Simulation summary

trigonal BiGeTe3 (P-31m, #162); hybrid DFT (HSE06); HSE06 band gap of the free-standing monolayer: 1.63 eV
SnS (Pnma); hybrid DFT (HSE06); HSE06 band gap of the free-standing monolayer: 2.07 eV